A Cu-for-Rh substitution (Cu_Rh) in tetragonal Rh2Ir3 (space group #139) (1/10 substitution) was studied in vdW-DF-C09, where its density of states within about 0.4 eV of the Fermi level equals 1.113 states/eV per atom.